Calculated properties

Within r2SCAN+rVV10, rhombohedral silver barium arsenide (Ag₄BaAs₂) in R3̄m (remark: doubtful: it includes the strain energy of another functional's geometry) is found to have a formation energy of -0.40 eV/atom.